{"compound": "Cd₃ZnS₂Te₂", "space_group": "#160", "system": "(0001) in-plane biaxial strain of +1%", "method": "HISS+SOC", "calculated minimum direct energy gap [eV]": 1.014}
{"compound": "Sr₄Hf₃O₁₀", "space_group": "#139", "system": "P = 15 GPa", "method": "rSCAN", "average electron effective mass [m_e]": 0.48}
{"compound": "Hf₄NiPd₇Sn₄", "space_group": "#215", "method": "MACE-MPA-0 (machine-learned potential)", "volume [A^3/atom]": 17.7}
{"compound": "MgAu₂Zn₆", "space_group": "#12", "method": "MS-B86bl", "electronic density of states near the Fermi level (within about 0.2 eV) [states/eV per atom]": 0.268}
{"compound": "Hf3Pt5", "space_group": "Pbam", "system": "on the lattice of Hf3Rh5", "method": "PBEsol", "remark": "doubtful: the average over energy may be far from the value at the Fermi level itself, and can even change the other way", "electronic density of states near the Fermi level (within about 0.4 eV) [states/eV per atom]": 0.565}
{"compound": "Nb₂TiTa₂C₅", "space_group": "#160", "method": "r²SCAN", "calculated VBM–CBM gap [eV]": 0.00}
{"compound": "C₂H₆Mg", "space_group": "#14", "method": "HSE06+D3(BJ)", "average electron effective mass [m_e]": 0.44}
{"compound": "C₄H₄N₆Te₅", "space_group": "#14", "method": "rVV10", "formation energy per atom [eV per atom]": 0.12}
{"compound": "LaY₅Bi₆", "space_group": "#12", "method": "AM05", "remark": "doubtful: it includes the strain energy of another functional's geometry", "formation energy per atom [eV per atom]": -0.95}
{"compound": "C₆Cl₄S₄", "space_group": "#14", "system": "-1.2% strain applied along the [001] axis", "method": "DD-r2SCANH", "calculated minimum direct energy gap [eV]": 3.202}
{"compound": "In₃GaTe₂S₂", "space_group": "#22", "system": "P = 4.5 GPa", "method": "PBEsol", "remark": "doubtful: the k-mesh, or the interpolation on it, may be too coarse", "volume [A^3/atom]": 23.3}
{"compound": "Pt₃Mn₄", "space_group": "#146", "system": "P = 20 GPa", "method": "PBEsol", "remark": "not the ground state; doubtful: the cells may be in different spin or electronic states, so their differences needn't come from the stated change", "magnetic moment per atom [μB/atom]": 0.13}
{"compound": "W6CoPtNi4", "space_group": "Amm2", "method": "PET-OMat-S (machine-learned potential)", "Voigt–Reuss–Hill shear modulus [GPa]": 94.38, "E_VRH [GPa]": 251.8, "ν_VRH": 0.334, "speed of sound (longitudinal, polycrystalline) [km s⁻¹]": 4.864, "transverse elastic wave velocity in the polycrystal [km s⁻¹]": 2.427, "elastic Debye temperature θ_D [K]": 338.4}
{"compound": "BaCdAsF", "space_group": "#129", "system": "at the lattice parameters of BaCdSbF", "method": "SevenNet-0 (machine-learned potential)", "lowest ω_opt(Γ) (< 0 if imaginary) [cm^-1]": 28.00}
{"compound": "Mg₄CdHgBe₂Se₈", "space_group": "#6", "method": "HSE06", "calculated VBM–CBM gap [eV]": 2.07}
{"compound": "GaBN₂", "space_group": "#156", "system": "(0001) in-plane biaxial strain of +1%", "method": "PBEsol", "calculated minimum direct energy gap [eV]": 3.364}